tetragonal Sc<sub>2</sub>PdGa<sub>9</sub> [P4/mmm] by r2SCAN => permittivity at 633 nm (ε1) -14, permittivity at 633 nm (ε2) 37
In2Ga3Bi [C2/m] by r2SCAN => permittivity at 633 nm (ε1) -21, permittivity at 633 nm (ε2) 33
Pt3Zn2Ga [P-3m1] by r2SCAN => permittivity at 633 nm (ε1) -6.7, permittivity at 633 nm (ε2) 8.3
tetragonal Ni<sub>6</sub>RhPd [P4/mmm] by r2SCAN => permittivity at 633 nm (ε1) -16, permittivity at 633 nm (ε2) 26
monoclinic La<sub>3</sub>Ga<sub>2</sub>Ge<sub>4</sub> [C2/m] by r2SCAN => permittivity at 633 nm (ε1) 1.5, permittivity at 633 nm (ε2) 18
Tl3RhO3 [P21/m] by r²SCAN+rVV10 => permittivity at 633 nm (ε1) 9.5, permittivity at 633 nm (ε2) 6.0
orthorhombic BaPdAl [Pbcm] by r2SCAN => permittivity at 633 nm (ε1) -4.7, permittivity at 633 nm (ε2) 19
Hf2Ir [Fd-3m] by r2SCAN => permittivity at 633 nm (ε1) 1.4, permittivity at 633 nm (ε2) 23
orthorhombic La<sub>2</sub>Au<sub>5</sub>Zn<sub>5</sub> [Pmmm] by r2SCAN => permittivity at 633 nm (ε1) -11, permittivity at 633 nm (ε2) 16
monoclinic BaCaNi [P2<sub>1</sub>/m] by r²SCAN+rVV10 => permittivity at 633 nm (ε1) -4.2, permittivity at 633 nm (ε2) 12
LaRuSn2 [P21/m] by r2SCAN => permittivity at 633 nm (ε1) 7.1, permittivity at 633 nm (ε2) 16
Sc6SiTe3S2 [C2/m] by r2SCAN => permittivity at 633 nm (ε1) 3.0, permittivity at 633 nm (ε2) 12
tetragonal La<sub>2</sub>PtGa<sub>7</sub> [P-4m2] by r2SCAN => permittivity at 633 nm (ε1) -7.4, permittivity at 633 nm (ε2) 31
rhombohedral LaMg<sub>2</sub>Au<sub>4</sub>Zn [R-3m] by r2SCAN => permittivity at 633 nm (ε1) -13, permittivity at 633 nm (ε2) 20
Al3 Nd1 Ni2 [P6/mmm, no. 191] by r2SCAN => permittivity at 633 nm (ε1) 3.9, permittivity at 633 nm (ε2) 15
Ag4Zn5Sn [Immm] by r2SCAN => permittivity at 633 nm (ε1) -17, permittivity at 633 nm (ε2) 12
orthorhombic CaPdGa<sub>3</sub> [Cmcm] by r2SCAN => permittivity at 633 nm (ε1) -3.5, permittivity at 633 nm (ε2) 23
orthorhombic MgAg<sub>2</sub> [Cmcm] by r2SCAN => permittivity at 633 nm (ε1) -15, permittivity at 633 nm (ε2) 4.9
tetragonal Sr<sub>2</sub>MnO<sub>3</sub>Cl [P4/nmm] by r²SCAN+U => permittivity at 633 nm (ε1) 3.6, permittivity at 633 nm (ε2) 0.86
tetragonal Y<sub>2</sub>Pt<sub>3</sub>AuSi<sub>4</sub> [P-4m2] by r2SCAN => permittivity at 633 nm (ε1) -2.1, permittivity at 633 nm (ε2) 11
Y2AuIn8 [P4/mmm] by r2SCAN => permittivity at 633 nm (ε1) -16, permittivity at 633 nm (ε2) 27
orthorhombic VCo<sub>5</sub> [Cmmm] by r2SCAN => permittivity at 633 nm (ε1) -0.24, permittivity at 633 nm (ε2) 31
rhombohedral K<sub>2</sub>Cu<sub>2</sub>IrO<sub>6</sub> [R-3m] by r²SCAN+U => permittivity at 633 nm (ε1) -1.0, permittivity at 633 nm (ε2) 4.2
monoclinic La<sub>3</sub>PTe<sub>2</sub> [C2/c] by r²SCAN+rVV10 => permittivity at 633 nm (ε1) 4.3, permittivity at 633 nm (ε2) 1.9